Calculated properties

We ran PBEsol on Ba2TiVO6 in P4/mmm and found that its net magnetic moment μ is 0.07 μ_B/atom.